Computed values

At the vdW-DF2 level, acetylacetone (enol) adsorbed on bare Cu(110) (adsorbed as the whole molecule, 0.93 per square nanometre) shows a shortest interfacial O-Cu bond, adsorbate O to substrate Cu of 2.22 Å.